Computed values

C16H12N8Se2 (P-1)
functional: SOGGA
remark: doubtful
effective mass of electrons: 6.16 m_e

Mg3Al2O6 (R3m)
functional: DFT-HSE06
calculated energy gap: 5.44 eV

C6H2B2Cl2O4 (P-1), at 4 GPa
functional: rVV10
remark: without LO-TO splitting
highest phonon wavenumber at q = 0 (without LO–TO splitting): 3217 cm^-1

Cd2Zr3O8 (C2/m), (010) biaxial strain, ε = +0.5%
functional: DFT-PBEsol
effective mass of electrons: 0.47 m_e

ZnTlN3O6 (R3), with the lattice vectors of CdTlN3O6
functional: DFT-PBEsol
remark: doubtful
directionally averaged hole effective mass (harmonic mean): 1.508 m_e

Cu2Sb-type manganese aluminum germanide, -1% strain applied along the [100] axis
functional: rev-vdW-DF2+SOC
magnetic moment per atom: 0.58 μ_B/atom
experiment: unstrained MnAlGe (Cu2Sb type, P4/nmm): saturation moment per atom 0.567 μB (spontaneous moment)

Pt7Ni4 (P-1), (010) biaxial strain, ε = -1%
functional: DFT-PBEsol
average DOS within approximately ±0.4 eV of the Fermi level: 1.492 states/eV per atom
DOS spin polarization near E_F: -30.59 %
largest local magnetic moment (spin contribution): 0.689 μB
strain energy E_s: 3.111 meV atom⁻¹
mean in-plane stress σ_∥ (positive = tensile): -3.580 GPa

calcium scandate (Pnma)
functional: PBE0
calculated energy gap: 5.96 eV

Sr2NiAu (P63/mmc)
functional: optB86b-vdW
average DOS within approximately ±0.2 eV of the Fermi level: 0.765 states/eV per atom

Hf3TaSiGe (Ama2)
functional: DFT-PBEsol
formation energy per atom: -0.69 eV atom⁻¹

AgCd2InS4 (Cm)
functional: DFT-r2SCAN
strong-absorption onset (α = 10 μm⁻¹): 3.115 eV
reflectance at 589 nm: 19.18 %
real part of the complex refractive index at 589 nm: 2.535
imaginary part of the refractive index at 589 nm: 0.224
real part of the complex refractive index at 193 nm: 2.167
imaginary part of the refractive index at 193 nm: 1.548

Ni3Co7 (C2/m)
functional: PET-OMat-S (machine-learned potential)
K_0: 179 GPa

2H delafossite YCuO2, (0001) biaxial strain, ε_∥ = -4.5%, ε_⊥ = 0
functional: DFT-HSE06
calculated smallest valence-to-conduction band gap at the same k-point: 4.084 eV
median of the optical transition energies: 9.287 eV
strain energy E_s: 57.16 meV atom⁻¹
mean in-plane stress σ_∥ (positive = tensile): -14.13 GPa

C10H20MgO12 (P-1), at 1 GPa
functional: rVV10
calculated energy gap: 2.96 eV

Ca6HfS8 (Fm-3m), uniaxially strained by +3% along [111], zero transverse strain
functional: WC
directionally averaged hole effective mass (harmonic mean): 0.631 m_e

Ba3LiMg4 (P4/mmm)
functional: r2SCAN+D3(BJ)
average DOS within approximately ±0.2 eV of the Fermi level: 0.859 states/eV per atom